Computed values

DFT-PBE gives tetragonal BaCuZrO4 (No. 107) (at a pressure of 2 GPa) (remark: doubtful) a density of electronic states g(E) within roughly 0.2 eV on either side of the Fermi level of 0.113 states/eV per atom.
LDA+SOC gives Heusler LiAg2Sn a density of electronic states g(E) within roughly 0.2 eV on either side of the Fermi level of 0.245 states/eV per atom and a mean magnitude of the group velocity on the Fermi surface of 11.30 10⁵ m/s.
SCAN predicts that rhombohedral LiAg (No. 166) has a density of electronic states g(E) within roughly 0.2 eV on either side of the Fermi level of 0.309 states/eV per atom and a mean magnitude of the group velocity on the Fermi surface of 10.89 10⁵ m/s.
DFT-PBE gives tetragonal Li2VSe2 (No. 115) a density of electronic states g(E) within roughly 0.2 eV on either side of the Fermi level of 0.424 states/eV per atom, a spin polarization near the Fermi level of 98.92 % and a largest on-site spin moment of 2.518 μ_B.
DFT-PBEsol predicts that trigonal TaNbC (No. 156) has a density of electronic states g(E) within roughly 0.2 eV on either side of the Fermi level of 0.305 states/eV per atom and a mean magnitude of the group velocity on the Fermi surface of 3.454 10⁵ m/s.
DFT-PBE predicts that cubic TiPtAl2 (No. 225) (+1% uniaxial deformation along [110], cell otherwise fixed) has a density of electronic states g(E) within roughly 0.2 eV on either side of the Fermi level of 0.686 states/eV per atom, a mean magnitude of the group velocity on the Fermi surface of 2.895 10⁵ m/s, a spin polarization near the Fermi level of 63.73 %, a largest on-site spin moment of 1.327 μ_B, an E_strained − E_unstrained of 1.081 meV/atom and a tension-positive uniaxial stress of 2.166 GPa.
DFT-r2SCAN gives monoclinic PtReSe4 (No. 10) a density of electronic states g(E) within roughly 0.2 eV on either side of the Fermi level of 0.549 states/eV per atom.
PW91 predicts that monoclinic PtPdNi2Si4 (No. 6) (biaxial ε_∥ = +2%, (100) plane) has a density of electronic states g(E) within roughly 0.2 eV on either side of the Fermi level of 0.299 states/eV per atom.
DFT (LDA) predicts that AgGaSeTe (Cm) (-2.4% uniaxial strain along [001]) has a density of electronic states g(E) within roughly 0.2 eV on either side of the Fermi level of 0.418 states/eV per atom, a mean magnitude of the group velocity on the Fermi surface of 6.856 10⁵ m/s, an E_strained − E_unstrained of 1.816 meV/atom and a tension-positive uniaxial stress of -1.000 GPa.
DFT-r2SCAN predicts that Co3PdSi4 (R3) (+2% biaxial strain in the (10-10) plane, other dimensions held) has a density of electronic states g(E) within roughly 0.2 eV on either side of the Fermi level of 0.425 states/eV per atom.
DFT (LDA) predicts that ZrCl3 (P63/mcm) (-0.8% biaxial strain in the (0001) plane) (remark: doubtful: the k-points may have missed a band edge, or a crossing of bands) has a density of electronic states g(E) within roughly 0.2 eV on either side of the Fermi level of 0.344 states/eV per atom.
LDA (VWN) predicts that tetragonal SrCaNb2O6 (No. 123) (remark: doubtful) has a density of electronic states g(E) within roughly 0.2 eV on either side of the Fermi level of 0.242 states/eV per atom.